Calculated properties

Li<sub>3</sub>PS<sub>2</sub>Se<sub>2</sub> in P2<sub>1</sub>, #4
functional: DFT-PBE
directionally averaged hole effective mass (harmonic mean): 0.937 m₀
ΔE vs. Fmm2 order: -5.400 meV/atom
Voigt–Reuss–Hill shear modulus: 9.58 GPa
E<sub>Hill</sub>: 25.34 GPa
highest zone-center phonon frequency of the computed cell: 540.3 1/cm
Hill-averaged Poisson ratio: 0.323

ZnGeO<sub>3</sub> in R3c, #161, in the unit cell of ZnSnO<sub>3</sub>
functional: DFT-PBE
calculated band gap E<sub>g</sub>: 0.2 eV

HfVN<sub>2</sub> in Pmmn, #59
functional: DFT-PBEsol
remark: doubtful: it includes the strain energy of another functional's geometry
E<sub>form</sub>: -1.5 eV atom⁻¹

MgCdZn<sub>2</sub>O<sub>4</sub> in R3m, #160
functional: MACE-MPA-0+D3(BJ) (machine-learned potential)
elastic constant C<sub>44</sub>: 23.66 GPa
Hill-averaged Poisson ratio: 0.376
longitudinal sound velocity v<sub>l</sub> (polycrystalline): 5.503 km s⁻¹
v<sub>t</sub> (polycrystal): 2.453 km s⁻¹
Debye temperature (elastic): 349.6 K